Computed values

harmonic transition-state theory on optB88-vdW//rev-vdW-DF2 predicts that the reaction Ru(EtCp)(dmpd)* → Ru(dmpd)* + (EtCp)* on Ru(10-15) precovered with 5.9 O per nm² (1.69 nm² cell, dmpd: 2,4-dimethylpentadienyl) (remark: the same calculation in rev-vdW-DF2 missed its lab check on clean surfaces' barriers; the barrier may be far too high, as the path may not begin at the reactant's lowest pose; the layer rearranges into a higher form than its reference, and a lower one may exist; the search may have missed a lower arrangement of the layer; may be too fast, as any rise to the separated fragments isn't counted) has a log₁₀ of the reaction probability per gas-surface collision at 300 °C, without blocking by the layer of 0.0.